{"compound": "Ta-Pd compound Ta2Pd", "space_group": "No. 69", "method": "DFT-PBEsol", "transverse acoustic velocity vT in polycrystalline form [km/s]": 2.062, "Debye temperature (elastic) [K]": 271.9}
{"compound": "niobium palladium silicide (NbPdSi)", "space_group": "No. 194", "method": "DFT-PBEsol", "ΔHf [eV atom⁻¹]": -0.6}